DFT results

Compound, Case, Theory, Distance of the oxygen atom from its nominal lattice position [Å]
InAs, "O_As, charge state +1", r²SCAN, 0.40
AlAs, "O_As, defect charge +1, O relaxes away from the ideal site", r²SCAN, 0.58